First-principles data

[r2SCAN+rVV10 with dielectric-dependent hybrid r2SCAN band edges] F-43m BeTe(110) on Fd-3m Si(110): valence band offset of BeTe with respect to Si = -0.50 eV
[r2SCAN+rVV10 with dielectric-dependent hybrid r2SCAN band edges] tetragonal CuAlSe2(101) on tetragonal CuInS2(101), lattice match 3 (remark: this method missed its lab check): valence band offset of CuAlSe2 with respect to CuInS2 = -0.44 eV, conduction band offset of CuAlSe2 with respect to CuInS2 = 0.97 eV
[r2SCAN+rVV10 with HSE06 band edges] cubic NbFeSb(110) on orthorhombic AlInN2(100) [wurtzite (11-20)]: valence band offset of NbFeSb with respect to AlInN2 = 2.05 eV, conduction band offset of NbFeSb with respect to AlInN2 = 0.79 eV
[r2SCAN+rVV10 with HSE06 band edges] cubic Li2O(111) on orthorhombic InGaN2(010) [wurtzite (10-10)]: valence band offset of Li2O with respect to InGaN2 = -1.45 eV, conduction band offset of Li2O with respect to InGaN2 = 3.62 eV
[r2SCAN+rVV10] tetragonal AlInAs2(112) [zincblende (110)] on cubic InAs(110), lattice match 2 (remark: not checked against measurements): valence band offset of AlInAs2 with respect to InAs = -0.21 eV, conduction band offset of AlInAs2 with respect to InAs = 0.89 eV
[r2SCAN+rVV10 with dielectric-dependent hybrid r2SCAN band edges] I-42d AgAlSe2(101) on I-42d MgSiAs2(101), fit 2 (remark: this method missed its lab check): valence band offset of AgAlSe2 with respect to MgSiAs2 = -0.26 eV, conduction band offset of AgAlSe2 with respect to MgSiAs2 = 0.54 eV
[r2SCAN+rVV10 with HSE06 band edges] I-43d Bi4Si3O12(100) on P4/nmm SnO(001): valence band offset of Bi4Si3O12 with respect to SnO = -2.92 eV
[DFT-HSE06] tetragonal AgAlSe2(103) on tetragonal AgGaSe2(103), lattice match 4 (remark: not checked against measurements): valence band offset of AgAlSe2 with respect to AgGaSe2 = -0.25 eV, conduction band offset of AgAlSe2 with respect to AgGaSe2 = 0.66 eV